Simulation summary

Fe (space group Im-3m), substitutional Ni (Fe site) at the 1/2⟨111⟩ dislocation of edge character, Burgers vector 1/2⟨111⟩, line along ⟨112⟩, glide plane (110), one defect per 7.0 Å of line; r2SCAN on RPBE geometries (remark: this method missed its lab check; relaxed with another moment than this method's; functionals differ widely in iron); dislocation binding energy Eb (Eb > 0 means attraction) 0.09 eV